First-principles data

Formula & System & Theory & Remark & Adsorbed-product state energy with respect to the isolated reactants [eV] & ΔE_r for non-interacting reactants going to non-interacting products [eV] & net reaction energy with reactants and products at infinite separation and the surface annealed [eV] & by-product desorption energy [eV] \\
\hline
amorphous HfO2 with 6.7 OH per nm² & reaction O-H* + MoCp2H2 → O-MoH(C5H5)2* + H2 (MoCp2H2 = bis(cyclopentadienyl)dihydridomolybdenum), 1.19 nm² cell & HSE06-D3(BJ)//r²SCAN+rVV10 & not checked against measurements; one patch of a glass that a learned potential made & -0.17 & -0.10 & -0.26 & 0.07 \\